## Ti4GaAsN2 (space group P-6m2)
DFT (r2SCAN) results
unscreened intraband plasma energy: 2.79 eV
unscreened plasma energy (minimum over polarisation directions): 2.49 eV
energy of the lowest-lying plasmon: 16.22 eV
solar absorptivity of the opaque material: 43 %
visible light transmittance of a 10 nm film: 20 %
width of the hyperbolic region: 0.00 eV

## Cr3Si-type Ti3Pt
DFT (r2SCAN) results
unscreened intraband plasma energy: 3.13 eV
unscreened plasma energy (minimum over polarisation directions): 3.08 eV
energy of the lowest-lying plasmon: 13.50 eV
LSPR quality factor −ε′/ε″ (λ = 633 nm): 0.41
solar absorptivity of the opaque material: 37 %
visible light transmittance of a 10 nm film: 21 %

## Sc2GaSi (space group P21/m)
DFT (r2SCAN) results
unscreened intraband plasma energy: 3.60 eV
unscreened plasma energy (minimum over polarisation directions): 2.12 eV
energy of the lowest-lying plasmon: 15.11 eV
solar absorptivity of the opaque material: 51 %
visible light transmittance of a 10 nm film: 29 %
width of the hyperbolic region: 0.00 eV

## cubic TiFeAl2 (space group F-43m, no. 216)
DFT (r2SCAN) results
unscreened intraband plasma energy: 1.61 eV
energy of the lowest-lying plasmon: 18.13 eV
solar absorptivity of the opaque material: 45 %
visible light transmittance of a 10 nm film: 22 %
average imaginary part of the interband relative permittivity (800–2500 nm): 32

## tetragonal HfTiAs (space group I4/mmm, no. 139)
DFT (r2SCAN) results
unscreened intraband plasma energy: 3.81 eV
unscreened plasma energy (minimum over polarisation directions): 2.19 eV
energy of the lowest-lying plasmon: 19.48 eV
LSPR quality factor −ε′/ε″ (λ = 633 nm): 0.06
solar absorptivity of the opaque material: 44 %
visible light transmittance of a 10 nm film: 26 %

## CaLa2Cu3 (space group P4/mmm)
DFT (r2SCAN) results
unscreened intraband plasma energy: 4.47 eV
unscreened plasma energy (minimum over polarisation directions): 3.52 eV
energy of the lowest-lying plasmon: 11.19 eV
LSPR quality factor −ε′/ε″ (λ = 633 nm): 0.12
solar absorptivity of the opaque material: 39 %
visible light transmittance of a 10 nm film: 33 %

## Sr4RhGa3 (space group Pmm2)
DFT (r2SCAN) results
unscreened intraband plasma energy: 2.61 eV
unscreened plasma energy (minimum over polarisation directions): 2.00 eV
energy of the lowest-lying plasmon: 10.32 eV
LSPR quality factor −ε′/ε″ (λ = 633 nm): 0.12
solar absorptivity of the opaque material: 47 %
visible light transmittance of a 10 nm film: 37 %

## monoclinic SrY4Se5 (space group C2/m, no. 12)
r²SCAN+rVV10 results
unscreened intraband plasma energy: 3.74 eV
unscreened plasma energy (minimum over polarisation directions): 2.63 eV
energy of the lowest-lying plasmon: 2.48 eV
transparency window width above the plasmon energy: 0.00 eV
LSPR quality factor −ε′/ε″ (λ = 633 nm): 1.6
solar absorptivity of the opaque material: 39 %

## orthorhombic Y3Mg2AgAu3 (space group Amm2, no. 38)
DFT (r2SCAN) results
unscreened intraband plasma energy: 4.04 eV
unscreened plasma energy (minimum over polarisation directions): 3.51 eV
energy of the lowest-lying plasmon: 11.74 eV
LSPR quality factor −ε′/ε″ (λ = 633 nm): 0.29
solar absorptivity of the opaque material: 35 %
visible light transmittance of a 10 nm film: 28 %

## monoclinic Sr2IrSn2 (space group C2/m, no. 12)
DFT (r2SCAN) results
unscreened intraband plasma energy: 2.82 eV
unscreened plasma energy (minimum over polarisation directions): 1.74 eV
energy of the lowest-lying plasmon: 11.80 eV
solar absorptivity of the opaque material: 52 %
visible light transmittance of a 10 nm film: 35 %
width of the hyperbolic region: 0.00 eV

## monoclinic WNi (space group P2_1/m, no. 11)
DFT (r2SCAN) results
unscreened intraband plasma energy: 5.43 eV
unscreened plasma energy (minimum over polarisation directions): 3.79 eV
solar absorptivity of the opaque material: 37 %
visible light transmittance of a 10 nm film: 16 %
width of the hyperbolic region: 0.00 eV
average imaginary part of the interband relative permittivity (800–2500 nm): 48

## tetragonal YCu2Ge2 (space group I4/mmm, no. 139)
DFT (r2SCAN) results
unscreened intraband plasma energy: 4.78 eV
unscreened plasma energy (minimum over polarisation directions): 4.52 eV
energy of the lowest-lying plasmon: 16.02 eV
LSPR quality factor −ε′/ε″ (λ = 633 nm): 0.07
solar absorptivity of the opaque material: 44 %
visible light transmittance of a 10 nm film: 30 %

## tetragonal BaNiIrGe2 (space group I-4m2, no. 119)
DFT (r2SCAN) results
unscreened intraband plasma energy: 3.61 eV
unscreened plasma energy (minimum over polarisation directions): 2.84 eV
energy of the lowest-lying plasmon: 12.66 eV
LSPR quality factor −ε′/ε″ (λ = 633 nm): 0.26
solar absorptivity of the opaque material: 48 %
visible light transmittance of a 10 nm film: 37 %

## orthorhombic MnCo5 (space group Cmmm, no. 65)
DFT (r2SCAN) results
unscreened intraband plasma energy: 6.35 eV
unscreened plasma energy (minimum over polarisation directions): 5.88 eV
energy of the lowest-lying plasmon: 15.53 eV
solar absorptivity of the opaque material: 35 %
visible light transmittance of a 10 nm film: 20 %
width of the hyperbolic region: 0.00 eV

## monoclinic Cu3Ag (space group C2/m, no. 12)
DFT (r2SCAN) results
unscreened intraband plasma energy: 8.62 eV
unscreened plasma energy (minimum over polarisation directions): 8.34 eV
LSPR quality factor −ε′/ε″ (λ = 633 nm): 1.7
solar absorptivity of the opaque material: 18 %
visible light transmittance of a 10 nm film: 44 %
width of the hyperbolic region: 0.00 eV

## orthorhombic SrPdSi2 (space group Cmcm, no. 63)
DFT (r2SCAN) results
unscreened intraband plasma energy: 4.93 eV
unscreened plasma energy (minimum over polarisation directions): 3.35 eV
energy of the lowest-lying plasmon: 14.65 eV
LSPR quality factor −ε′/ε″ (λ = 633 nm): 0.29
solar absorptivity of the opaque material: 44 %
visible light transmittance of a 10 nm film: 47 %